zinc-blende AlAs (space group F-43m), vacancy of Al next to interstitial H, charge 0, C3v symmetry, local vibrational mode: the highest of 2, mainly a stretch of As-H by r2SCAN (remark: the ground state's spin is unsure) → harmonic vibrational frequency 2218 cm^-1, harmonic wavenumber for a supercell of 64 lattice sites with single-k-point sampling 2183 cm^-1, harmonic LVM frequency ω after D-for-H substitution at the defect 1579 cm^-1
(101)-oriented alpha-cristobalite SiO2 with 4.9 Q3 Si-OH surface sites per nm², gain peak (mostly the O-H stretch of OH bonded to Si) in the infrared difference spectrum (after less before, reacting groups only, field normal to the surface, 20 cm-1 line width) of the step La-O-H* + HfCl4 → La-O-HfCl3* + HCl (earlier: LaCp3 binds at O-H and loses Cp as CpH, then H2O replaces the grafted group's Cp with OH, releasing CpH (twice)), 1.6 nm² surface cell by r2SCAN+rVV10 (remark: such values missed their lab check in r2SCAN+rVV10; other bonds also changed, which the equation doesn't show; the product may have lower forms) → harmonic frequency 3809 cm^-1
bare Mo(110), band of the symmetric Mo-C stretch of C bonded to three Mo, O and W (mixed with the skeletal bend at C bonded to three Mo, O and W; the higher in wavenumber of 2 such; one mode per cell) at the reacting site after the step W(CO)6 → W(CO)5* + CO*, 1.1 nm² cell by PBEsol (remark: such values missed their lab check in r2SCAN+rVV10; the product may have lower forms) → harmonic frequency 540 cm^-1
bixbyite In2O3 (space group Ia-3, no. 206), N on the O site neighboring Ti on the In site, charge 0, C1 symmetry, local vibrational mode: the 2nd highest of 3, mostly of atoms other than the defect's N, in a phonon gap by RPBE at r2SCAN's lattice (remark: its lab check passed, but had no case like this; the structure may be metastable in r2SCAN) → harmonic vibrational frequency 274 cm^-1
OH-functionalized 4H-SiC(0001) with one group per top-layer Si atom, gain peak (mostly the symmetric C-H stretch of CH3 bonded to N) in the infrared difference spectrum (after less before, reacting groups only, field normal to the surface, 20 cm-1 line width) of the step O-H* + Hf(NMe2)4 → O-Hf(NMe2)3* + HNMe2, 1.0 nm² surface cell by r2SCAN+rVV10 (remark: an idealized termination; the product may have lower forms) → harmonic frequency 2933 cm^-1
Ru(0001) with no preadsorbed species, band of the rock of CH3 bonded to Ga (the higher in wavenumber of 2 such; one mode per cell) at the reacting site after the step GaMe3 → GaMe2* + Me*, 1.0 nm² surface cell by rev-vdW-DF2 (remark: such values missed their lab check in r2SCAN+rVV10; the product may have lower forms) → harmonic frequency 764 cm^-1
amorphous InGaZnO4 with a surface OH density of 6.9 nm⁻², band of the O-H stretch of hydrogen-bonded OH bonded to two Zn (one mode per cell) at the reacting site before the step O-SiH2(NEt2)* + H2O → O-SiH2(OH)* + HNEt2 (earlier: SiH2(NEt2)2 binds at O-H and loses NEt2 as HNEt2), 1.2 nm² surface cell by PBEsol (remark: such values missed their lab check in r2SCAN+rVV10; one small patch, and a learned potential made the glass) → harmonic frequency 3409 cm^-1
B1 MgO, B on the Mg site neighboring Sc on the Mg site, charge 0, C1 symmetry, local vibrational mode: the highest of 2 by RPBE at r2SCAN's lattice (remark: its lab check passed, but had no case like this) → harmonic vibrational frequency 829 cm^-1
BN (space group F-43m, no. 216), S on the N site neighboring an interstitial H atom, charge 0, C3v symmetry, local vibrational mode: the 2nd highest of 2, a bend or wag of H across its bond to B, 2-fold degenerate by r2SCAN → harmonic vibrational frequency 1909 cm^-1, harmonic vibrational frequency ω calculated with the smaller number of displacements used for comparing DFT functionals 1912 cm^-1, harmonic LVM frequency ω after D-for-H substitution at the defect 1399 cm^-1
GaAs(110), with one OH on each top Ga and one H on each top As, band of the antisymmetric Mo-O stretch of O bonded to Mo (one mode per cell) at the reacting site after the step O-H* + MoO2Cl2 → O-MoO2Cl* + HCl, 1.4 nm² cell by r2SCAN+rVV10 (remark: the product may have lower forms) → harmonic frequency 955 cm^-1, ν̃_harm with H replaced by ²H 952 cm^-1
W(110) with no preadsorbed species, band of the skeletal bend at C bonded to three C and Ru (the 2nd highest in wavenumber of 3 such; 2 modes per cell) at the reacting site after the step Ru(dmbd)(CO)3 → Ru(dmbd)(CO)2* + CO* (dmbd = 2,3-dimethylbutadiene), 1.1 nm² surface cell by r2SCAN+rVV10 (remark: such values missed their lab check in r2SCAN+rVV10; the product may have lower forms) → intensity-weighted centroid of the harmonic frequencies 490 cm^-1, ν̃_harm with H replaced by ²H 430 cm^-1
zinc-blende InP (space group F-43m, no. 216), Cd on the In site neighboring P on the In site, charge -1, C1 symmetry, local vibrational mode: the highest of 10 by PBEsol at r2SCAN's lattice → harmonic wavenumber for a supercell of 64 lattice sites with single-k-point sampling 401 cm^-1